With r²SCAN, we obtain for tetragonal Ni2MnGa (space group I4/mmm) a modulus of elasticity in shear of 70 GPa and a modulus of elasticity of 183 GPa.
Calculations on monoclinic Sr3Nb5O15 (space group C2/m) with r²SCAN yield a modulus of elasticity in shear of 110 GPa and a modulus of elasticity of 279 GPa.